Computed values

According to r2SCAN with HSE06 band edges, Cl at the S position in tetragonal germanium disulfide [I$\bar{4}$2d] has a transition level above valence band (+1/0) of 2.10 eV, a transition level below conduction band (+1/0) of 1.60 eV, a transition level above valence band (0/-1) of 2.18 eV and a transition level below conduction band (0/-1) of 1.52 eV.

At the r2SCAN with HSE06 band edges level, a S vacancy in kesterite silver zinc tin sulfide (remark: further charges may be stable) shows a transition level above valence band (+2/0) of 0.33 eV and a transition level below conduction band (+2/0) of 1.30 eV.

According to r2SCAN with HSE06 band edges, the antimony self-interstitial (Sb(i)) in Li3SmSb2 [P-3m1, no. 164] (remark: further charges may be stable; 4f levels left out) has a transition level above valence band (0/-1) of 0.00 eV and a transition level below conduction band (0/-1) of 0.07 eV.

At the HSE06 hybrid DFT level, N at the O position in orthorhombic SrAgAsO$_{4}$ [Cmcm] (site 8f at 0 0.25 0.56) shows a transition level above valence band (+1/0) of 0.54 eV, a transition level below conduction band (+1/0) of 2.58 eV, a transition level above valence band (0/-1) of 1.55 eV and a transition level below conduction band (0/-1) of 1.57 eV.

According to r2SCAN meta-GGA, antisite C on the Si sublattice complexed with Cl at the C position in 4H-silicon carbide [P6$_{3}$mc] (remark: C_Si–Cl_C(-1) can rearrange into a lower defect; C_Si–Cl_C can rearrange into a lower defect) has a transition level above valence band (0/-1) of 2.50 eV.

According to HSE06 hybrid DFT, N at the O position complexed with N at the O position in C-type scandium oxide (remark: the host may rearrange around N_O–N_O(+4)) has a transition level above valence band (+4/+3) of 0.79 eV and a transition level below conduction band (+4/+3) of 4.91 eV.

At the r2SCAN with HSE06 band edges level, a Li vacancy in rhombohedral lithium niobite [R3m] shows a transition level above valence band (0/-1) of 0.05 eV and a transition level below conduction band (0/-1) of 2.40 eV.

According to r2SCAN with HSE06 band edges, N on O's site in SrZrO3 [Pnma] (site 8d at 0.21 0.54 0.71) (remark: further charges may be stable) has a transition level above valence band (+3/+2) of 1.38 eV, a transition level below conduction band (+3/+2) of 3.93 eV, a transition level above valence band (+2/0) of 1.85 eV, a transition level below conduction band (+2/0) of 3.46 eV, a transition level above valence band (0/-1) of 2.15 eV and a transition level below conduction band (0/-1) of 3.16 eV.

According to DD-RSH-CAM, S at the F position in rhombohedral Na$_{3}$Ag$_{3}$W$_{2}$O$_{6}$F$_{6}$ [R$\bar{3}$] (remark: further charges may be stable) has a transition level above valence band (0/-1) of 2.72 eV and a transition level below conduction band (0/-1) of 3.39 eV.

At the HSE06 hybrid DFT level, Si at the Zr position complexed with Ti at the Zr position in m-zirconia (remark: the host may rearrange around Si_Zr–Ti_Zr(+2); the host may rearrange around Si_Zr–Ti_Zr(+3)) shows a transition level above valence band (+3/+2) of 0.30 eV and a transition level below conduction band (+3/+2) of 4.90 eV.

According to HSE06 hybrid DFT, the O self-interstitial in Ruddlesden–Popper Ba$_{3}$Sn$_{2}$O$_{7}$ has a transition level above valence band (+1/0) of 0.81 eV, a transition level below conduction band (+1/0) of 2.73 eV, a transition level above valence band (0/-2) of 2.80 eV and a transition level below conduction band (0/-2) of 0.74 eV.

When GaN (P63mc) is measured, the defect level below the conduction band is 33.21 meV (for O, donor) and the defect level below the conduction band is 33.2 meV, or 0.0332 eV (for O, donor, N site, residual impurity, freestanding GaN substrate, magneto-optics and two-electron photoluminescence). At the r2SCAN with HSE06 band edges level, O at the N position in zinc blende gallium nitride [F$\bar{4}$3m] shows a transition level above valence band (+1/0) of 2.98 eV and a transition level below conduction band (+1/0) of 0.02 eV.

According to r2SCAN+rVV10 with HSE06 band edges, Mg at the Li position in tetragonal CsLiHgTe$_{2}$ [I$\bar{4}$m2] has a transition level above valence band (+1/0) of 1.49 eV and a transition level below conduction band (+1/0) of 0.01 eV.

According to r2SCAN with HSE06 band edges, Mg at the Cu position in orthorhombic CuAuIn$_{2}$S$_{4}$ [Fmm2] has a transition level above valence band (+1/0) of 1.73 eV and a transition level below conduction band (+1/0) of 0.02 eV.

At the HSE06 hybrid DFT level, La at the Ba position in monoclinic BaSb$_{2}$Se$_{4}$ [P2$_{1}$/c] (site 4e at 0.34 0.7 0.9) (remark: further charges may be stable) shows a transition level above valence band (+1/0) of 1.63 eV and a transition level below conduction band (+1/0) of 0.01 eV.

According to HSE06 hybrid DFT, O at the P position in cubic In$_{7}$AlP$_{8}$ [F$\bar{4}$3m] (site 16e at 0.88 0.88 0.88) has a transition level above valence band (+1/0) of 1.27 eV, a transition level below conduction band (+1/0) of 0.42 eV, a transition level above valence band (0/-1) of 1.60 eV and a transition level below conduction band (0/-1) of 0.10 eV.

According to r2SCAN with HSE06 band edges, Mg at the Li position in monoclinic Li$_{2}$B$_{6}$O$_{9}$F$_{2}$ [Cc] (site 4a at 0.08 0.25 0.17) has a transition level above valence band (+1/-1) of 5.72 eV, a transition level below conduction band (+1/-1) of 2.39 eV, a transition level above valence band (-1/-3) of 7.28 eV and a transition level below conduction band (-1/-3) of 0.83 eV.

According to r2SCAN+rVV10 with HSE06 band edges, Y on Cd's site in CdS [P63mc] (site 2a at 0 0 0) has a transition level above valence band (+1/0) of 2.15 eV and a transition level below conduction band (+1/0) of 0.03 eV.

According to DD-RSH-CAM, antisite O on the As sublattice in hexagonal Ba$_{3}$(BO$_{3}$)As [P6$_{3}$/mmc] has a transition level above valence band (+1/0) of 1.62 eV, a transition level below conduction band (+1/0) of 1.25 eV, a transition level above valence band (0/-1) of 2.28 eV and a transition level below conduction band (0/-1) of 0.59 eV.

At the HSE06 hybrid DFT level, F at the S position in 10H-zinc sulfide (site 2b at 1/3 2/3 0.18) shows a transition level above valence band (+1/-1) of 2.68 eV and a transition level below conduction band (+1/-1) of 0.70 eV.

According to HSE06 hybrid DFT, antisite N on the B sublattice in orthorhombic Mg$_{8}$B$_{5}$N$_{10}$I [Imma] (site 8h at 0 0.04 0.65) (remark: further charges may be stable) has a transition level above valence band (+2/+1) of 1.75 eV, a transition level below conduction band (+2/+1) of 2.19 eV, a transition level above valence band (+1/0) of 2.00 eV and a transition level below conduction band (+1/0) of 1.94 eV.

At the HSE06 hybrid DFT level, Li on Sr's site in BaSrCu2Se2F2 [P4mm] shows a transition level above valence band (0/-1) of 0.10 eV and a transition level below conduction band (0/-1) of 2.43 eV.

According to r2SCAN with HSE06 band edges, a Lu vacancy in zircon lutetium orthovanadate (remark: further charges may be stable) has a transition level above valence band (+3/+2) of 0.09 eV, a transition level below conduction band (+3/+2) of 4.39 eV, a transition level above valence band (+2/+1) of 0.57 eV, a transition level below conduction band (+2/+1) of 3.91 eV, a transition level above valence band (+1/-1) of 1.32 eV and a transition level below conduction band (+1/-1) of 3.16 eV.

At the HSE06 hybrid DFT level, antisite Ge on the B sublattice in triclinic Sr$_{3}$Ge$_{2}$B$_{6}$O$_{16}$ [P$\bar{1}$] (site 2i at 0.27 0.74 0.3) shows a transition level above valence band (+1/-1) of 4.10 eV and a transition level below conduction band (+1/-1) of 2.50 eV.